Simulation summary

* bare Ru(0001) surface, reaction Hf(NEtMe)4 → Hf(NEtMe)3* + NEtMe* (Hf(NEtMe)4 = tetrakis(ethylmethylamido)hafnium) at a full inhibitor layer of butanal (bound by butanal → C4H7O* + ½ H2; 3.8 per nm²), less one molecule per cell,, lateral cell area: 1.57 nm²: optB88-vdW//r²SCAN+rVV10 (remark: not checked against measurements) transition-state energy (relative to the separated reactants) 0.32 eV, activation barrier (from the adsorbed state) 1.68 eV, shift of the transition-state energy by the inhibitor (inhibited less uninhibited surface, each at its best site) 2.63 eV, reaction energy (from the separated reactants to the adsorbed products) -1.32 eV
* otherwise H-terminated Si0.5Ge0.5(001)-(2×1), coherently strained to Si (−2.0% strain), reaction SiH2Cl2(g) → SiH2Cl* + Cl* (dissociative adsorption; SiH2Cl goes to the Ge atom and Cl to the Si atom) at the two atoms of one dimer (bare Si and bare Ge), 2.36 nm² slab cell: HSE06-D3(BJ)//r²SCAN+rVV10 with a ωB97M-V cluster correction (remark: r2SCAN+rVV10 missed its lab check on barriers; a barrierless path may exist; one random arrangement of the alloy) activation barrier (from the adsorbed state) 0.25 eV, transition-state energy (relative to the separated reactants) -0.28 eV, reverse barrier 1.93 eV, overall barrier (largest rise from any state to a later one) 0.25 eV
* reaction Mo((CH3)3CNH)((CH3)3CN)(NH2)* → Mo((CH3)3CN)2(NH2)* + H* on Mo/N-terminated β-Mo2N(001): RPBE//rev-vdW-DF2 (remark: the program warned about an electronic state; the barrier may be too low, as DFT didn't follow the whole path) activation barrier from the adsorbed reactant 0.71 eV
* pristine Mo(110), N atom (bonded to 2 C and Si, and to Mo of the surface) of intact adsorbed SiH3(NiPr2), θ = 0.89 nm⁻²: r²SCAN on r²SCAN+rVV10 geometries (remark: at best metastable, as a reacted form is lower) Bader charge of N (ground state) -1.39 e, Bader charge of N (with the core hole, counting its charge) -1.27 e, adsorbate's gain of Bader electrons with the core hole (which overstates the charge transfer) 0.63
* polar orthorhombic (Pca21) HfO2 with Ce on 12.5% of the cation sites, with the dopants filling adjacent cation planes in turn, normal to the polar phase's a axis, stress-free, Hf28Ce4O64 cell, lowest unconstrained path found for polarization reversal in 32 formula units: DFT (PBEsol) (remark: not checked against measurements) switching barrier 55.2 meV per formula unit
* gas-phase reaction SiH3(nPr) → SiH2 + C3H8: transition-state theory on ωB97M(2)//PBE0-D3(BJ) (remark: not checked against measurements) log10 of the high-pressure rate constant in s⁻¹ (200 °C) -19.3, log10 of the high-pressure rate constant in s⁻¹ (300 °C) -13.6, log10 of the high-pressure rate constant in s⁻¹ (400 °C) -9.5
* transition state of the gas-phase reaction Hf(CH3)2Cp2 + cyclo[OSiH2OSiH2] → Hf(OSiH2OSiH2CH3)(CH3)Cp2, singlet path; second reactant: a molecular model of a siloxane ring of two Si; surface modeled: silica: ωB97X-D3(BJ) Si-C distance (forming bond) 2.57 Å, Si-C Mayer bond order (forming bond) 0.27
* Me-amd loss from adsorbed Al(Me-amd)Cl2, giving AlCl2* + Me-amd*, on Al/Ir-terminated IrAl(110), Me-amd: N,N'-dimethylacetamidinate: harmonic transition-state theory on rev-vdW-DF2 (remark: this method missed its lab check on barriers; a lower minimum than the products' lies just after the saddle) log10 of the backward rate constant in s⁻¹ (300 °C, per site at unit coverages) 12.0
* ZnO (P63mc) at a doping level of 1.2×10²¹ cm⁻³ (2.78% substitution of Zn by Sb), periodically repeated neutral impurity with 3m point symmetry, at the pure host's r2SCAN lattice constants, SOC not included: LAK on r²SCAN geometries (remark: the same calculation in HSE06 missed its lab check; another form is close in energy, and other methods may prefer it) calculated change in the band gap on doping (between the host-like band edges) 0.390 eV
* NiI on Ni-terminated δ-Ni2Si(100), axes b < a < c: optB88-vdW//rev-vdW-DF2 (remark: the same calculation in rev-vdW-DF2 missed its lab check) formation energy (against Ni(s), HI(g) and H2(g)) -2.12 eV
* MFM capacitor at V = 0 (film: Pca21 Hf0.5Zr0.5O2 (001), both electrodes: TiN (111) with Ti termination), 8 cation planes thick, ordered alloy, rock-salt TiN strained to fit the film, abrupt single-domain model, polarization counted from cubic fluorite, with Ti in place of all the outermost cations at its top interface, at the bottom electrode: spin-polarized r²SCAN+rVV10 on geometries relaxed without spin (remark: the same calculation in r2SCAN+rVV10 missed its lab check; sensitive to spin; includes any change in the interface's bonding) change in the electron barrier on polarization switching (pointing away from the electrode minus toward it) 0.38 eV
* fragmentation of gaseous ZnBrI⁺ to ZnBr⁺ and a neutral I atom: ωB97M-V//ωB97X-D3(BJ) (remark: not checked against measurements) dissociation energy at 0 K 1.99 eV
* m-ZrO2, Fe_i defect, optimal growth conditions for doping, Fe at 0 eV on a chemical-potential scale where the pure element is 0: r²SCAN with HSE06 band edges (remark: a lower state may be missing; an unsure finite-size correction; not checked against measurements) formation energy with Fermi level at valence band top (charge +4) -6.58 eV
* ZrO2:Y,Ta (6.25 and 6.25 cat%, respectively) in the monoclinic P21/c phase, unstressed, disorder represented by a single Zr28Y2Ta2O64 quasirandom cell: DFT (PBEsol) (remark: not checked against measurements) shortest edge of the pseudocubic cell 5.135 Å, middle edge of the pseudocubic cell 5.216 Å, longest edge of the pseudocubic cell 5.300 Å
* SiH2I adsorbate on NbSi2(10-12), Si-terminated: r²SCAN+rVV10//rev-vdW-DF2 (remark: the same calculation in rev-vdW-DF2 missed its lab check; a bond is so stretched that an adsorbate may be little more than its pieces) formation energy (against SiH4(g), HI(g) and H2(g)) -2.06 eV
* SiH2F2 surface species on tetragonal MoSi2(110) with Mo and Si in the outermost layer: rev-vdW-DF2 shortest bond from adsorbate Si to surface Si 2.47 Å, shortest bond from adsorbate Si to surface Mo 2.81 Å, shortest bond from adsorbate H to surface Mo 1.82 Å, F-Si bond length within the adsorbate 1.62 Å, Si-H bond length within the adsorbate 1.83 Å
* amorphous In-Ga-Zn oxide (In:Ga:Zn = 3:1:1), O atom (bonded to 3 Ga at 1.87 to 1.90 Å), defect-free, quenched sample 3: HSE06 on r²SCAN geometries (remark: such values missed their lab check; a learned potential made the glass) quadrupole coupling C_Q of ¹⁷O 6.47 MHz
* parallel-stacked bilayer BN sliding from the Ab Bc to the Ab Ca configuration, in-plane lattice strained -4% along both axes, site letters run upward, cations lowercase and anions uppercase: optB86b-vdW (remark: not checked against measurements; sensitive to the choice of valence shells) energy of a shear domain wall (Frenkel-Kontorova model) 0.692 eV/nm, energy of a tensile domain wall (Frenkel-Kontorova model) 1.195 eV/nm, width of a tensile domain wall (Frenkel-Kontorova model) 12.35 nm
* an isolated pair of neutral Hf and Pb atoms, lowest electronic state found, head-on collision, by centre-of-mass energy: scalar-relativistic MP2 (remark: not checked against measurements; lacks spin-orbit coupling, which matters here) distance of closest approach (at 1 eV) 2.067 Å, distance of closest approach (at 3 eV) 1.981 Å, distance of closest approach (at 10 eV) 1.803 Å, distance of closest approach (at 30 eV) 1.573 Å, distance of closest approach (at 100 eV) 1.283 Å
* amorphous In-Ga oxide (In:Ga = 1:1), O atom (bonded to 1 In and 2 Ga; 2.56 Å from the defect) at interstitial H (charge -1; as H on metal; nearest metals Ga at 1.6 Å, In at 1.8 Å, Ga at 3.3 Å, In at 3.3 Å and In at 3.5 Å): LAK on r²SCAN geometries (remark: such values missed their lab check; a learned potential made the glass; usually not the lowest form at this charge; includes a lasting rearrangement of the glass) quadrupole coupling C_Q of ¹⁷O 3.48 MHz
* perovskite SrTiO3, (111) film clamped to the lattice of SrRuO3, space group R3c: DFT (PBEsol) (remark: not checked against measurements) strain energy relative to the stress-free cell 0.3 meV per formula unit, mean in-plane stress (positive if tensile) 0.5 GPa, imposed biaxial strain (positive if tensile) 0.19 %
* initially bare Al(110), after adsorbing 8.9 S per nm², 0.90 nm² cell: r²SCAN+rVV10 (remark: a rebuilt layer, which a real surface needn't reach) mean Bader charge before the modification (surface Al bonded to 3 S of the added atoms) -0.07 e, mean Bader charge after the modification (surface Al bonded to 3 S of the added atoms) 1.31 e, mean length of the intact back bonds to Al before the modification (surface Al bonded to 3 S of the added atoms) 2.787 Å, mean length of the intact back bonds to Al after the modification (surface Al bonded to 3 S of the added atoms) 2.918 Å
* reaction Sc(N(CH3)2)2* → Sc(CH3NCH2)(N(CH3)2)* + H* on Al/Sc-terminated Al3Sc(111): harmonic transition-state theory on rev-vdW-DF2 (remark: this method missed its lab check on barriers) log10 of the forward rate constant in s⁻¹ (200 °C) 5.8, log10 of the forward rate constant in s⁻¹ (300 °C) 7.1, log10 of the forward rate constant in s⁻¹ (400 °C) 8.0, log10 of the backward rate constant in s⁻¹ (300 °C, per site at unit coverages) 5.8
* decomposition of adsorbed CH3NH to adsorbed CH3 and adsorbed NH on the Ir(111) surface: optB88-vdW//rev-vdW-DF2 (remark: not checked against measurements) reaction energy (each species adsorbed separately) -0.27 eV